Simulation summary

crystal	case	method	maximum attractive force on the departing N atom [eV/Å]	outward z-displacement of N at max. force [Å]	polar emission angle as the N comes clear of the surface [deg]	lateral kinetic energy of the N atom as it clears the surface [eV]	total kinetic energy of the slab atoms at the moment the N comes clear [eV]	maximum atomic displacement in the slab as the N atom clears the surface [Å]
pristine TiN(100)	recoil ejection of N from the surface, 9.635 eV N recoil perpendicular to and away from the surface, outermost site, 5 N–Ti surface bonds, cell area 0.71 nm², 0 K, one run	r²SCAN molecular dynamics	4.71	1.60	0	0.00	0.81	0.18